| Compound | Space group | Functional | Result | observed |
|---|---|---|---|---|
| PdPtCuGa | Pmmm | DFT (r2SCAN) | Pd-4d N(E$_{F}$) per eV per Pd atom 0.097; Pt-5d N(E$_{F}$) per eV per Pt atom 0.12; Cu-3d N(E$_{F}$) per eV per Cu atom 0.060; Ga-4s N(E$_{F}$) per eV per Ga atom 0.094; Ga-4p N(E$_{F}$) per eV per Ga atom 0.15 | - |
| tetragonal TaPd$_{2}$Ag | P4/mmm, #123 | DFT (r2SCAN) | absorption cross section per unit volume of a small sphere in water from 400 to 700 nm 18 μm²/μm³; absorption cross section per unit volume of a small sphere in water from 700 to 1350 nm 4.5 μm²/μm³ | - |
| orthorhombic Pt$_{6}$Zn$_{5}$Al | Immm, #71 | DFT (r2SCAN) | bulk modulus B 200 GPa | - |
| monoclinic C$_{14}$H$_{12}$O$_{10}$Pb$_{2}$S$_{2}$ | P2$_{1}$/c, #14 | r2SCAN+rVV10 | main component V$_{zz}$ of the EFG tensor at Pb -13.1 ×10²¹ V/m²; quadrupole asymmetry parameter for lead 0.39; main component V$_{zz}$ of the EFG tensor at S -0.98 ×10²¹ V/m²; quadrupole asymmetry parameter for sulfur 0.28; S NQCC (absolute value) 1.65 MHz; highest S NQR frequency 0.836 MHz | - |
| tetragonal ScAl | P4/mmm, #123 | DFT (r2SCAN) | shortest Sc–Al distance 2.99 angstrom | - |
| rhombohedral LaH$_{2}$Br | R$\bar{3}$m, #166 | r2SCAN+rVV10 | V/N 18.6 Å^3/atom | - |
| hexagonal K$_{3}$BaI$_{4}$ | P6$_{3}$/mmc, #194 | r2SCAN+rVV10 | valence-band hole effective mass within the ab plane 0.52 m_0 | - |
| B6P | R-3m | DFT (r2SCAN) | formation enthalpy -0.33 eV/atom | formation enthalpy = -129.7 kJ/mol (298 K, from white phosphorus; uncertainty up to 25 kcal/mol; assumed Debye temperature used, vapour equilibrium) |
| CaMn(SO4)2 | P-3m1 | r2SCAN+U | G 29.8 GPa; Young's modulus E 79.6 GPa; Poisson's ratio (μ) 0.33; crystallographic density D$_{x}$ 3.05 g/cm^3; K 78.1 GPa; A$_{U}$ 1.7 | - |
| tetragonal Ba$_{2}$AuZn$_{4}$Al$_{3}$ | P$\bar{4}$m2, #115 | DFT (r2SCAN) | average Bader charge of Ba 1.21 e; average Bader charge of Au -0.93 e; average Bader charge of Zn -0.63 e; average Bader charge of Al 0.34 e | - |
| PbOs(PO4)2 | C2/m | DFT (r2SCAN) | shortest P–O distance 1.51 angstrom; shortest Os–O distance 1.95 angstrom; shortest Pb–O distance 2.61 angstrom | - |
| monoclinic C$_{9}$H$_{24}$Ga$_{2}$N$_{2}$ | P2/c, #13 | r2SCAN with spin–orbit coupling | valence-band spin splitting 0.00 meV; valence-band spin-splitting coefficient α 0.00 eV Å; spin-splitting energy ΔE (CB) 0.00 meV; linear spin-splitting coefficient of the conduction band 0.00 eV Å | - |